Simulation summary

Calculations on the (11-20) surface plane of HfNbCN (R3m, #160) (9.5 Å film) with PBE yield a work function of 3.39 eV.

Calculations on Cs2Te3 (Cmc21) with PBE yield a hole mass (harmonic mean over directions) of 1.091 m_e.